Computed values

At the SevenNet-l3i5 (machine-learned potential) level, the Li_Mg defect in rhombohedral MgSiN2 (magnesium silicon nitride) (R-3m, no. 166) (1/7 substitution) shows a substitution energy of 0.84 eV.
At the PBE+D3(BJ) level, Al substituting for Mo in WMoS2Te2 (P-6m2) (1 in 4) shows a substitution energy of 1.93 eV.
At the PBE level, the Nb_W defect in cubic WSBr (F-43m, no. 216) (1/8 substitution) shows a substitution energy of -1.24 eV.
At the PBE+D3(BJ) level, the I_Te defect (next to 3 Sc) in rhombohedral ScSbSeTe2 (R3m, no. 160) (1/14 substitution) shows a substitution energy of -0.36 eV.
According to PBE, the As_Ge defect (7-fold site) in orthorhombic NiPt5Ge3Si (Amm2, no. 38) (1/9 substitution) (remark: doubtful: it includes the strain energy of another functional's geometry) has a substitution energy of 0.53 eV.
According to r2SCAN, the Pb_Ag defect in alpha′-InAg3 (Pm-3m, no. 221) (1/24 substitution) (remark: doubtful) has a substitution energy of 0.65 eV.
At the MACE-MPA-0+D3(BJ) (machine-learned potential) level, P substituting for S (site 4 of 9) in Hf3Zr2S9Se (Cm) (1 in 18) shows a substitution energy of 2.34 eV.
At the PBE level, B substituting for Si (site 2 of 2) in GeSi3O8 (Cmmm) (1 in 6) shows a substitution energy of 4.38 eV.
At the PBE level, the P_N defect in WC-type niobium nitride (-0.5% biaxial strain in the (0001) plane, 1/27 doping) shows a substitution energy of 2.80 eV.
According to vdW-DF, a vanadium substitutional on Zr in hexagonal ZrCl3 (zirconium trichloride) (P6_3/mcm, no. 193) (1/6 substitution) (remark: doubtful: it includes the strain energy of another functional's geometry) has a substitution energy of 1.02 eV.
According to r2SCAN, Zn substituting for B in AlBN2 (Pmc21) (1 in 16) has a substitution energy of 3.60 eV.
According to PET-OMat-S (machine-learned potential), the Bi_Te defect (site 3 of 3) in trigonal Mo2SeTe3 (P3m1, no. 156) (1/12 substitution) (remark: doubtful: it includes the strain energy of another functional's geometry) has a substitution energy of 1.16 eV.